Computed values

orthorhombic NbMoC in Fdd2 | r²SCAN | net spin moment 0.00 μ_B/atom
orthorhombic LiBe4BN4 in Pmmn | diffusion Monte Carlo on cohesion (with LDA's fixed nodes, against r2SCAN) | cohesive energy correction ΔE_coh from diffusion quantum Monte Carlo -0.14 eV atom⁻¹
trigonal Fe6CoRhPt in P-3m1, double counting: fixed, bands: r2scan, kelvin: 600 | r2SCAN+DMFT at 600 K with a fixed double counting | magnetic-ion PDOS normalized to the total DOS at the poorer DMFT gap edge (0 when the gap is absent or determined by a wide band) 0.00 % | average long-lived magnetic moment of the Fe atoms from DMFT 2.38 Bohr magnetons
orthorhombic CuMgV2O6 in Pca21 | r2SCAN+U (remark: the magnetic order is undecided) | net spin moment 0.10 μ_B/atom
NaMn4N4 in I4/m, (130) surface | r²SCAN | work function 3.49 eV
MnCrRuO6 in P42nm | r2SCAN+U | V/N 9.9 Å3/atom
tetragonal Ti3W5Ir2 in P4/mmm | r²SCAN | shear modulus 102 GPa | Young's modulus E 272 GPa
monoclinic Ba2Ru2ZnSb4 in Cm | r²SCAN | calculated E_gap 0.00 eV